Calculated properties

Q: What does r2SCAN+rVV10 give for the (010) surface of Sc3Co2Ge3 [Cmcm]?
A: The work function is 3.49 eV.

Q: What does r2SCAN with the gap of HSE06, with independent particles give for orthorhombic magnesium silicon nitride [Pna21, orthorhombic]?
A: The film's extinction coefficient k at 633 nm is 0.00 and the film's refractive index n at 633 nm is 1.99.

Task: estimate the Boltzmann equation in r2SCAN+rVV10 result for the calcium tin telluride CaSn4Te5 [R-3m, rhombohedral] (temperature: 300).
Answer: mean lattice thermal conductivity at 300 K by the Boltzmann equation in r2SCAN 1.08 W/(m K), lattice thermal conductivity in r2SCAN with dispersion forces at 300 K in the worst direction 0.94 W/(m K), ratio of the lattice thermal conductivity in r2SCAN with dispersion forces at 300 K in the best direction to that in the worst 1.21, mean width of the phonons, as a share of their frequency, in r2SCAN with dispersion forces at 300 K 4.4 % and share of the lattice thermal conductivity that is tunnelling between modes at 300 K by the Boltzmann equation in r2SCAN 32.34 %

Q: What does r2SCAN give for the tantalum nickel arsenide Ta2NiAs [P21/m, monoclinic]?
A: The density is 13.59 g/cm³, the energy above competing phases is 29 meV/atom, the cohesive energy is 6.28 eV/atom and the states at Fermi level is 0.47 per eV per atom.

Q: What does Boltzmann equation in the hybrid HSE06 give for Al2Ca4O11Si2 [C2, monoclinic]?
A: The share of the lattice thermal conductivity that is tunnelling between modes at 300 K by the Boltzmann equation in HSE06 is 27.01 %, the ratio of the best direction's lattice thermal conductivity to the worst's at 300 K by the Boltzmann equation in HSE06 is 1.23, the lattice thermal conductivity in its worst direction at 300 K by the Boltzmann equation in HSE06 is 3.04 W/(m K), the mean width of the phonons, as a share of their frequency, in HSE06 at 300 K is 3.0 % and the mean lattice thermal conductivity at 300 K by the Boltzmann equation in HSE06 is 3.35 W/(m K).

Task: estimate the perturbation theory (r2SCAN) result for Ca2P2Se6 [P21/c, monoclinic].
Answer: electronic permittivity, as AMSET was given it 6.3

Task: estimate the r2SCAN+rVV10 result for intermetallic Sc4Ru3Ga [R-3m, rhombohedral].
Answer: density 6.91 g/cm³, energy above competing phases 6 meV/atom, cohesive energy 5.64 eV/atom and states at Fermi level 0.48 per eV per atom

Task: estimate the HSE06 result for Cd2CuGaS2Se2 [Cm, monoclinic].
Answer: computed least direct gap 1.09 eV